Calculated properties

Sn-substituted Hf0.5Zr0.5O2 with the tetragonal P42/nmc structure and an Sn cation fraction of 6.25%, lattice-matched to the polar phase's (001) plane under 0% biaxial strain, own minimum-energy orientation, cation disorder from a single Hf15Zr15Sn2O64 SQS
functional: LDA
remark: the same calculation in r2SCAN+rVV10 missed its lab check
energy referenced to the polar Pca21 film: 44.3 meV per formula unit

N2H4(ads) → 2 NH2(ads) on Ir(111) with 7.8 preadsorbed F atoms per nm², cell cross-section 1.03 nm^2
functional: harmonic transition-state theory on optB88-vdW//rev-vdW-DF2
remark: the same calculation in rev-vdW-DF2 missed its lab check on clean surfaces' barriers
log10 of the forward rate constant in s⁻¹ at 200 °C: 7.2
log10 of the forward rate constant in s⁻¹ at 300 °C: 8.4
log10 of the forward rate constant in s⁻¹ at 400 °C: 9.3
log10 of the reverse rate constant in s⁻¹ at 300 °C, per site at unit coverages: 7.3

amorphous phase of In-Ga-Zn-O with 2:1:2 cation stoichiometry, O atom (bonded to 1 Ga and 3 Zn; 3.65 Å from the defect) at interstitial H (charge -1; as H on metal; nearest metals Zn at 1.6 Å, Ga at 1.8 Å, In at 2.8 Å, In at 3.1 Å and In at 3.3 Å)
functional: r²SCAN
remark: such values missed their lab check; a learned potential made the glass; usually not the lowest form at this charge; the sign means little, as η is near 1
¹⁷O QCC (C_Q): 2.61 MHz
EFG asymmetry parameter η: 0.99

polar orthorhombic hafnium(IV) oxide (Pca2_1), In incorporated on the Hf sublattice (In_{Hf}), charge +1, spin 1, about C1 symmetry, nucleus: O with 3 Hf at 2.04 to 2.25 Å, 2.42 Å from the atom with the most spin
functional: r²SCAN on HSE06 geometries
remark: a lower, rearranged state exists; the electron may be partly the host's own
eQV_zz/h at the ¹⁷O nucleus: -3.68 MHz
spin-up minus spin-down electron count in the atom's Voronoi cell: 0.232 electrons

NaCl (Fm-3m), in shear on (111) along [11-2], other stresses relaxed
functional: r²SCAN
minimum eigenvalue of the acoustic tensor at 21% shear strain: 6.1 GPa
minimum eigenvalue of the acoustic tensor at 24.5% shear strain: 4.0 GPa

clean (111) surface of Pt, reaction GaMe3 → GaMe2* + Me* (dissociative adsorption), periodic surface cell, 1.07 nm²
functional: rev-vdW-DF2//r²SCAN+rVV10
remark: not checked against measurements; its electronic state is in doubt
reaction energy with the separated reactants as the zero of energy, to the product: -2.30 eV

clean wz-ZnO(10-10) surface, In atom (in C2H6In; bonded to 2 C, and to 2 O of the surface) of the adsorbed product of the step InMe3 → InMe2* + Me*, coverage 0.75 × 10¹⁴ cm⁻²
functional: r²SCAN+rVV10
remark: the product may have lower forms
indium–carbon bond length: 2.16 Å
d_min(In_ads–O_surf): 2.21 Å
length of the longest bond from indium to surface oxygen: 2.27 Å
vertical distance above the highest heavy atom of the adsorbate-free surface: 1.7 Å

non-crystalline InGaZnO4 formed by cooling at 3 kelvin per picosecond, O atom (neighbours Ga at 1.86 Å (which has 4 O), In at 2.08 Å (5 O), In at 2.17 Å (6 O)), pristine, quenched model 8, 1 eV broadening, energies calibrated against the measured ZnO peak
functional: r²SCAN with half a core hole
remark: such values missed their lab check; a learned potential made the glass
O K-edge absorption threshold (taken at a cross-section of 0.25 Mb): 531.82 eV
centre of gravity of the oxygen K-edge X-ray absorption spectrum over 528–548 eV: 538.57 eV
O K-edge XAS peak position (1st of 2 peaks): 533.8 eV
O K-edge photoabsorption peak location (no. 2 of 2): 537.6 eV